DFT results

Formula, Space group, Case, Functional, Remark, Result
ZrSn2S5Se, P3m1, +1.6% (0001) biaxial strain, r²SCAN+D3(BJ), -, minimum optical phonon frequency ω_min at the Γ point (imaginary modes negative) 21.77 1/cm
La2CuAgPt4Zn4, P2/m, -, r²SCAN+SOC, -, formation energy -0.69 eV/atom
Mg4ZnTe5, R3m, -, PET-MAD-S 1.6 (machine-learned potential), -, minimum optical phonon frequency ω_min at the Γ point (imaginary modes negative) 23.99 1/cm
Ge2TeSe6, C2/m, -, hybrid DFT (HSE06), doubtful: it includes the strain energy of another functional's geometry, formation energy -0.05 eV/atom
TaW2MoSi8, Cmmm, -, PET-OMat-S (machine-learned potential), -, atomic volume 13.9 Å3/atom
Li2TlAs, Fm-3m, -, DFT (PBEsol), -, vL (polycrystal) 3.353 km/s; isotropic aggregate VS 1.914 km/s; Debye characteristic temperature from elastic data 240.5 K
BaZnTiSe4, P4/nbm, -, DFT (r2SCAN), -, static dielectric constant 8.4
Nb3WSn2, Amm2, -, hybrid DFT (HSE06), -, calculated energy band gap 0.00 eV
Ba4AsBr2Cl3, Imm2, -, LAK, doubtful: it includes the strain energy of another functional's geometry, formation energy -2.47 eV/atom
AgZn3InS5, P1, at a pressure of 4 GPa, DFT (r2SCAN), -, lattice parameter a 6.335 Å; lattice parameter b 6.664 Å; length of lattice vector c 10.21 Å; density 4.719 g/cm^3; ⟨dNN⟩ 2.322 Å; smallest first-neighbour distance of indium 2.428 Å
CsCl-type rhodium aluminide, -, -2% (111) biaxial strain, hybrid DFT (HSE06), -, atomic volume 12.8 Å3/atom
Ir3Al5, P2/m, -, hybrid DFT (HSE06), -, formation energy -0.70 eV/atom
In2Ga4NP4As, P1, "+1% biaxial strain in the (100) plane, other dimensions held", PET-OMAD-S+D3(BJ) (machine-learned potential), -, minimum optical phonon frequency ω_min at the Γ point (imaginary modes negative) 61.55 1/cm
NbSnS4, C2/m, -, HISS, -, electronic DOS in a window of about ±0.4 eV centered on the Fermi energy 0.286 states/eV per atom
Sr2PdGe, Amm2, -, DFT (PBEsol), -, calculated energy band gap 0.00 eV
Hg2Ge2Bi3As, C2, -, PET-OMat-S (machine-learned potential), -, minimum optical phonon frequency ω_min at the Γ point (imaginary modes negative) 11.98 1/cm
TaNi2P2, P-3m1, -, DFT (PBEsol), -, atomic volume 13.2 Å3/atom
KAuICl, Cm, -, optB88-vdW, -, atomic volume 43.2 Å3/atom
HfTi2SSe5, P3m1, -, DFT (LDA), -, calculated energy band gap 0.00 eV
Fr2K2OI2, I4/mmm, -, DFT (r2SCAN), -, CBM effective mass 0.32 mₑ
CsErTe2, R-3m, -, DFT (LDA), not the ground state, magnetic moment 0.71 Bohr magnetons per atom
Ca2MgTe3, Cmcm, -, DFT (PBEsol), -, B0 33 GPa
CsRbH4N2, Pm, lattice fixed to that of CsKH4N2, optB88-vdW, -, calculated energy band gap 2.03 eV
Mg5ZnO6, P-6m2, -, TASK, -, median energy of optical transitions 13.13 eV